## tetragonal Ta3VRh4 in I4/mmm
HSE06 results
ΔE_f: -0.6 eV per atom